Computed values

Task: estimate the harmonic transition-state theory on r2SCAN+rVV10//rev-vdW-DF2 result for splitting of chemisorbed HF into fluorine and hydrogen adatoms on Ru(0001) pre-covered by fluorine at 11.8 atoms/nm² (simulation cell of 1.02 nm² in the surface plane) (remark: the same calculation in rev-vdW-DF2 missed its lab check on clean surfaces' barriers).
Answer: log10 of the site-normalized backward rate constant in s⁻¹ at unit coverages, 300 °C 9.4 and log10 of the reactive uptake coefficient at 300 °C, excluding site blocking by the layer -11.6